Simulation summary

interstitially incorporated Ru in amorphous Sc2O3 (defect charge +3, energetically preferred site of each cell, arithmetic mean over cells) was studied in DFT (r2SCAN) (remark: this method missed its lab check; a learned potential made the glass), where its NN distance around Ru equals 1.93 Å. Ru_Si at a Lomer edge dislocation in Si (Fd-3m, No. 227) (Burgers vector 1/2⟨110⟩, line along ⟨110⟩, glide plane (001), core structure: 5/7 ring, one defect per 15.4 Å of line) was studied in DFT (r2SCAN) (remark: the crystal between the cell's cores is strongly sheared), where its shortest interatomic distance to Ru at the core in charge state 0 equals 2.23 Å, its net atomic charge of Ru at the dislocation core from Löwdin population analysis, charge state 0 equals 0.08 e, its separation between the most favourable binding site and the centre of the dislocation core in charge state 0 equals 7.9 Å and its excess Voronoi volume of its most stable site in the clean dislocation core, for charge state 0 equals -1.8 %.